First-principles data

According to DFT-HSE06, the (110) facet of tetragonal Pt8Ir [#139] (5.9 Å film) has a calculated E_gap of 0.00 eV.

According to HSE12s, the (100) facet of monoclinic Ni2Pt6Nb [#12] (22.0 Å film) has a calculated E_gap of 0.00 eV.

According to PBEsol+DMFT, monoclinic CrTi3HfN4 [#8] has a calculated E_gap of 0.00 eV.

At the MS2 level, tetragonal Al5CoTi [#123] shows a calculated E_gap of 0.00 eV.